Simulation summary

vacancy-ordered double perovskite cesium tellurium iodide, holes; r2SCAN + SOC (remark: The undoped crystal's own electrons and holes change the coefficient by 10 μV/K or more up to 10¹⁸ per cm³ at 900 K, and the second set's often at heavier doping and lower temperature too. Those values hang on the gap, and on giving electrons and holes the same relaxation time. r2SCAN usually makes a gap too narrow. HSE06 gives these bands a gap of 1.58 eV); absolute Seebeck coefficient S(T = 600 K) at doping level N = 1e+18 cm⁻³ 729 μV K⁻¹; absolute Seebeck coefficient S(T = 600 K) at doping level N = 1e+19 cm⁻³ 530 μV K⁻¹; absolute Seebeck coefficient S(T = 600 K) at doping level N = 1e+20 cm⁻³ 333 μV K⁻¹; absolute Seebeck coefficient S(T = 600 K) at doping level N = 1e+21 cm⁻³ 137 μV K⁻¹
inverse spinel zinc orthostannate (Imma), electrons; r2SCAN + SOC; absolute Seebeck coefficient S(T = 600 K) at doping level N = 1e+18 cm⁻³ -404 μV K⁻¹; absolute Seebeck coefficient S(T = 600 K) at doping level N = 1e+19 cm⁻³ -214 μV K⁻¹; absolute Seebeck coefficient S(T = 600 K) at doping level N = 1e+20 cm⁻³ -71 μV K⁻¹
Na2Se3Zr (C2/m), electrons; HSE06 + SOC; absolute Seebeck coefficient S(T = 600 K) at doping level N = 1e+18 cm⁻³ -657 μV K⁻¹; absolute Seebeck coefficient S(T = 600 K) at doping level N = 1e+19 cm⁻³ -461 μV K⁻¹; absolute Seebeck coefficient S(T = 600 K) at doping level N = 1e+20 cm⁻³ -276 μV K⁻¹; absolute Seebeck coefficient S(T = 600 K) at doping level N = 1e+21 cm⁻³ -123 μV K⁻¹
LaPdSb (P63/mmc), holes; r2SCAN + SOC (remark: The undoped crystal's own electrons and holes change the coefficient by 10 μV/K or more up to 10²⁰ per cm³ at 300 K, up to 10²⁰ at 600 K and up to 10²⁰ at 900 K, and the second set's often at heavier doping and lower temperature too. Those values, of which some even have their sign reversed, hang on the overlap, and on giving electrons and holes the same relaxation time. HSE06 gives these bands no gap); absolute Seebeck coefficient S(T = 600 K) at doping level N = 1e+18 cm⁻³ -6 μV K⁻¹; absolute Seebeck coefficient S(T = 600 K) at doping level N = 1e+19 cm⁻³ -5 μV K⁻¹; absolute Seebeck coefficient S(T = 600 K) at doping level N = 1e+20 cm⁻³ 7 μV K⁻¹; absolute Seebeck coefficient S(T = 600 K) at doping level N = 1e+21 cm⁻³ 26 μV K⁻¹